Simulation summary

Formula, Case, Method, Remark, "Al 2p3/2 XPS peak shift in binding energy, referenced to Al with 3 bonded Cl neighbours in AlCl3 vapour [eV]"
(001)-oriented monoclinic HfO2 after surface hydroxylation (7.6 × 10¹⁴ OH/cm² in bridging sites), "Al atom (bonded to 3 Cl, and to O of the surface) of intact adsorbed AlCl3, coverage 0.95 × 10¹⁴ cm⁻²", PBEsol ΔSCF on r2SCAN+rVV10 geometries, "not checked against measurements; at best metastable, as a reacted form is lower", -2.71